Simulation summary

Q: What does r²SCAN+rVV10 give for monoclinic Ba2N2Se [No. 15]?
A: The maximum local spin magnetic moment μ_spin within a sphere is 0.24 μ_B and the min E(other magnetic orders) − min E(altermagnetic orders) is -56 meV per magnetic atom.

Task: estimate the r²SCAN+rVV10 result for triclinic Mn(C3H6O)2(SCN)2 [No. 2].
Answer: maximum local spin magnetic moment μ_spin within a sphere 4.05 μ_B

Q: What does r²SCAN+rVV10 give for AgCl2 [C2/m]?
A: The maximum local spin magnetic moment μ_spin within a sphere is 0.35 μ_B.

Task: estimate the DFT-r2SCAN result for orthorhombic CsUIrO6 [No. 74].
Answer: maximum local spin magnetic moment μ_spin within a sphere 0.43 μ_B, mean spin-splitting energy over the uppermost 1 eV of the occupied bands 0.035 eV and average spin splitting within 1 eV above the conduction band minimum 0.012 eV

Q: What does r²SCAN+rVV10 give for EuGa2Te4 [Cccm]?
A: The maximum local spin magnetic moment μ_spin within a sphere is 6.91 μ_B.

Q: What does DFT-r2SCAN give for Cr2Mn4Ga3N3 [C2/c]?
A: The maximum local spin magnetic moment μ_spin within a sphere is 3.23 μ_B and the min E(other magnetic orders) − min E(altermagnetic orders) is -120 meV per magnetic atom.

Task: estimate the DFT-r2SCAN result for cubic Mn22NiC6 [No. 225].
Answer: maximum local spin magnetic moment μ_spin within a sphere 3.49 μ_B

Task: estimate the r²SCAN+U result for monoclinic Zn3Ni4Sb2O12 [No. 15].
Answer: maximum local spin magnetic moment μ_spin within a sphere 1.68 μ_B, mean spin-splitting energy over the uppermost 1 eV of the occupied bands 0.048 eV, average spin splitting within 1 eV above the conduction band minimum 0.00 eV and min E(other magnetic orders) − min E(altermagnetic orders) -0.3 meV per magnetic atom

Task: estimate the DFT-r2SCAN result for hexagonal Zr5MnSb3 [No. 189].
Answer: maximum local spin magnetic moment μ_spin within a sphere 3.39 μ_B and min E(other magnetic orders) − min E(altermagnetic orders) -76 meV per magnetic atom

Task: estimate the DFT-r2SCAN result for epsilon-Fe5Al8.
Answer: maximum local spin magnetic moment μ_spin within a sphere 2.39 μ_B and min E(other magnetic orders) − min E(altermagnetic orders) -130 meV per magnetic atom

Q: What does r²SCAN+U give for monoclinic ZnCoF4 [No. 15]?
A: The maximum local spin magnetic moment μ_spin within a sphere is 2.64 μ_B and the min E(other magnetic orders) − min E(altermagnetic orders) is -0.2 meV per magnetic atom.

Task: estimate the DFT-r2SCAN result for Sc2Fe3Si5 [P4/mnc].
Answer: maximum local spin magnetic moment μ_spin within a sphere 0.43 μ_B, mean spin-splitting energy over the uppermost 1 eV of the occupied bands 0.018 eV, average spin splitting within 1 eV above the conduction band minimum 0.022 eV, maximum current spin polarization 6 % and min E(other magnetic orders) − min E(altermagnetic orders) 0.6 meV per magnetic atom